DFT-PBEsol gives orthorhombic FeCo2Ir2ZnGa2 (Imma) a density of states N(E) averaged over approximately EF ± 0.4 eV of 0.477 states/eV per atom, a spin polarization near EF of -11.66 %, a max. atomic spin moment ms of 2.869 μ_B and a ΔE vs. P4mm order of 7.904 meV per atom.

DFT-PBEsol gives Ni2Fe2Co2Pd (Pm) (Pm order with 42% unlike pairs) a density of states N(E) averaged over approximately EF ± 0.4 eV of 1.250 states/eV per atom, a spin polarization near EF of -48.83 %, a max. atomic spin moment ms of 2.572 μ_B and a total energy with respect to the Pm configuration with 46% unlike-atom pairs of 4.562 meV per atom.

optB88-vdW predicts that orthorhombic Pt3Ir2Al (Cmmm) has a density of states N(E) averaged over approximately EF ± 0.4 eV of 1.067 states/eV per atom.

HISS predicts that tetragonal NbW5Mo2 (P4/mmm) has a density of states N(E) averaged over approximately EF ± 0.4 eV of 0.287 states/eV per atom.